First-principles data

Within r2SCAN on HSE06 geometries, N replacing As adjacent to antisite Ga on the As sublattice in zinc blende gallium arsenide (space group F-43m, no. 216) (charge +1, spin 1/2, about C1 symmetry, nucleus: As with 4 Ga at 2.44 to 2.54 Å, 3.83 Å from the atom with the most spin) (remark: the isotropic part lacks core polarization; in a test radical the isotropic part was over 25% off the all-electron value) is found to have an A_iso(⁷⁵As) of 53.5 MHz and an axial hyperfine interaction parameter b for ⁷⁵As (where A∥ = a + 2b) of 20.6 MHz.